First-principles data

- trigonal YbMgSn (No. 157), In substituting for Sn (next to 3 Mg and 6 Yb), 1 of 9 replaced: mBEEF substitution energy 0.84 eV
- rhombohedral MgLa2VO6 (No. 148): HISS largest spin moment on one atom 0.843 μB
- Cd4GeSe6 (Cc), Te substituting for Se (site 1 of 6), 1 in 24: HISS calculated widest gap near the Fermi level 1.974 eV, calculated gap between filled and empty levels 1.974 eV; vs observed: undoped Cd4GeSe6 (Cc): band gap 1.77 eV (single crystal, direct, photocurrent quantum yield spectra)
- monoclinic gallium niobate (No. 12), Pb substituting for Ga, 1 of 6 replaced: r2SCAN0 calculated widest gap near the Fermi level 2.584 eV, calculated gap between filled and empty levels 2.130 eV, net spin moment of the cell 1 μB, largest spin moment on one atom 0.213 μB
- rhombohedral ZrSeHI (No. 160), isolated sheet, 2-layer: HLE16 (remark: doubtful) ionization energy 4.60 eV
- MnAuO3 (P21/m), (100) surface, 13.3 Å film: hybrid DFT (HSE06) (remark: not the ground state; doubtful: it includes the strain energy of another functional's geometry) surface energy 1.78 J/m²
- cubic Mn4IrPt3Sn4 (No. 215): optB88-vdW (remark: doubtful: it includes the strain energy of another functional's geometry) energy of mixing from MnPtSn and MnIrSn in the F-43m structure 1.392 meV/atom
- tetragonal Cd2GeSiP4 (No. 82): DFT (r2SCAN) hole mass (harmonic mean over directions) 0.270 m_e, shear modulus (Hill average) 41.06 GPa, Young's modulus (Hill average) 104.9 GPa, elastic constant C11 120.5 GPa, elastic constant C12 56.33 GPa, elastic constant C13 62.65 GPa
- Cd5HgO6 (C2/m), Au substituting for Cd (site 2 of 3), 1 in 15: DFT (r2SCAN) substitution energy 3.32 eV
- hexagonal LaTa6Sn6 (No. 191), neutral Sn-site vacancy (site 1 of 3), cell size N_atoms = 26: DFT (r2SCAN) density of states within about 0.4 eV of the Fermi level 0.521 states/eV per atom
- monoclinic ScIn7N8 (No. 12), neutral N-site vacancy (site 1 of 4), supercell size: 32 atoms, reference: pure elements: DFT-PBEsol formation energy 1.94 eV
- Hf3Zr2S9Te (Cm), sheet, 2 layers: r2SCAN+D3(BJ) (remark: doubtful) electron affinity 5.11 eV